First-principles data

Q: What does r²SCAN give for an O atom (bonded to 4 In; 3.96 Å from the defect) at interstitial H (charge -1; as a hydroxyl; nearest metals In at 2.6 Å, In at 2.7 Å, In at 2.8 Å, In at 2.8 Å and In at 2.9 Å) in a-In₂O₃ (remark: not checked against measurements; a learned potential made the glass; metals trap two of the electrons, and in HSE06 such forms are almost never as stable as charge +1; includes a lasting rearrangement of the glass; without the cell's charged background, about 0.2 eV higher per unit of positive charge; with the core hole its sign may differ)?
A: The O 1s BE shift (initial state only) vs. mean O BE of the defect-free film is -0.43 eV and the O 1s binding energy shift in the initial-state approximation, relative to the same atom without the defect is -0.18 eV.

Task: estimate the HSE06 ΔSCF on r2SCAN+rVV10 geometries result for a surface Hf atom (bonded to 6 O, and to F of the adsorbate; 1.6 Å below the adsorbate-free surface's top heavy atom) beside reacted F2 (split into F (on N) and F (on Hf)) on aminated monoclinic HfO2(001), with 3.8 bridging NH2 and 3.8 bridging OH per nm² (coverage 0.95 per nm²) (remark: its lab check passed, but had no case like this; the surface is metastable, as it has a lower form; its calibration, in a metal, may not carry over; other products may be lower; less sure for a transition metal in a compound).
Answer: Hf 4f7/2 core ionization energy (relative to the vacuum level of the surface with no adsorbate, calibrated using one experimental peak) 21.00 eV